Simulation summary

Task: estimate the DFT (r2SCAN) result for Ni₂Sr₂GeN (Immm, No. 71).
Answer: elastic constant (C11) 161 GPa, elastic constant (C12) 77.5 GPa, elastic constant (C13) 34.5 GPa, elastic constant (C22) 210 GPa, elastic constant (C23) 26.5 GPa and elastic constant (C33) 105 GPa

Task: estimate the DFT (r2SCAN) result for Zr3PdPt2Zn3 (P-62m).
Answer: elastic constant (C11) 219 GPa, elastic constant (C12) 122 GPa, elastic constant (C13) 134 GPa, elastic constant (C33) 165 GPa and elastic constant (C44) 68.6 GPa

Q: What does r2SCAN+rVV10 give for CrSiSe₃ (R3̄, No. 148)?
A: The elastic constant (C11) is 133 GPa, the elastic constant (C12) is 32.1 GPa, the elastic constant (C13) is 11.8 GPa, the elastic constant (C33) is 34.2 GPa, the elastic constant (C44) is 8.5 GPa and the elastic constant (C14) is 0.0 GPa.

Q: What does DFT (r2SCAN) give for Ca5YGa6 (Immm)?
A: The elastic constant (C11) is 86.1 GPa, the elastic constant (C12) is 47.6 GPa, the elastic constant (C13) is -2.7 GPa, the elastic constant (C22) is 55.2 GPa, the elastic constant (C23) is 43.0 GPa and the elastic constant (C33) is 96.3 GPa.

Q: What does DFT (r2SCAN) give for AlSnO₄B (Pnma, No. 62)?
A: The elastic constant (C44) is 95.0 GPa, the elastic constant (C55) is 91.6 GPa and the elastic constant (C66) is 80.3 GPa.

Task: estimate the DFT (r2SCAN) result for AlGaAg₂Ca (Imm2, No. 44).
Answer: elastic constant (C11) 79.6 GPa, elastic constant (C12) 43.4 GPa, elastic constant (C13) 67.9 GPa, elastic constant (C22) 79.3 GPa, elastic constant (C23) 66.5 GPa and elastic constant (C33) 99.8 GPa

Q: What does DFT (r2SCAN) give for Cs2Li2SiO4 (P-1)?
A: The elastic constant (C11) is 102 GPa, the elastic constant (C12) is 25.8 GPa, the elastic constant (C13) is 34.8 GPa, the elastic constant (C22) is 96.8 GPa, the elastic constant (C23) is 29.4 GPa and the elastic constant (C33) is 46.8 GPa.

Q: What does DFT (r2SCAN) give for silver hexathiohypodiphosphate (P2₁2₁2₁, No. 19)?
A: The elastic constant (C11) is 74.1 GPa, the elastic constant (C12) is 28.0 GPa, the elastic constant (C13) is 21.4 GPa, the elastic constant (C22) is 60.9 GPa, the elastic constant (C23) is 25.6 GPa and the elastic constant (C33) is 41.1 GPa.

Task: estimate the DFT (r2SCAN) result for KSn₂P₃O₁₂ (R3̄, No. 148).
Answer: elastic constant (C15) 1.8 GPa

Q: What does r2SCAN+rVV10 give for PtK₂As₂ (Cmcm, No. 63)?
A: The elastic constant (C44) is 18.6 GPa, the elastic constant (C55) is 8.9 GPa and the elastic constant (C66) is 17.4 GPa.

Q: What does r2SCAN+rVV10 give for ordered WTe₀.₅S₁.₅ (P6̄m2, No. 187)?
A: The elastic constant (C11) is 225 GPa, the elastic constant (C12) is 53.7 GPa, the elastic constant (C13) is 10.7 GPa, the elastic constant (C33) is 49.7 GPa and the elastic constant (C44) is 15.6 GPa.

Task: estimate the r2SCAN+rVV10 result for TiAu₂Te₃ (C2/m, No. 12).
Answer: elastic constant (C44) 21.0 GPa, elastic constant (C55) 25.0 GPa, elastic constant (C66) 10.8 GPa, elastic constant (C15) 9.1 GPa, elastic constant (C25) 7.3 GPa and elastic constant (C35) 9.9 GPa

Task: estimate the DFT (r2SCAN) result for ZrHo₂S₅ (Pnma, No. 62).
Answer: elastic constant (C11) 134 GPa, elastic constant (C12) 69.7 GPa, elastic constant (C13) 58.6 GPa, elastic constant (C22) 175 GPa, elastic constant (C23) 58.5 GPa and elastic constant (C33) 157 GPa

Task: estimate the r2SCAN+U result for vanadium trioxide (P1, No. 1).
Answer: elastic constant (C24) 17.1 GPa, elastic constant (C25) 2.5 GPa, elastic constant (C26) 0.9 GPa, elastic constant (C34) 4.1 GPa, elastic constant (C35) -2.7 GPa and elastic constant (C36) 0.2 GPa

Q: What does r2SCAN+rVV10 give for BiY₂P (R3̄m, No. 166)?
A: The elastic constant (C11) is 128 GPa, the elastic constant (C12) is 38.7 GPa, the elastic constant (C13) is 54.3 GPa, the elastic constant (C33) is 124 GPa, the elastic constant (C44) is 62.9 GPa and the elastic constant (C14) is 18.5 GPa.

Task: estimate the DFT (r2SCAN) result for YMgPt2Si2 (P-3m1).
Answer: elastic constant (C11) 272 GPa, elastic constant (C12) 129 GPa, elastic constant (C13) 78.9 GPa, elastic constant (C33) 156 GPa, elastic constant (C44) 46.1 GPa and elastic constant (C14) 6.8 GPa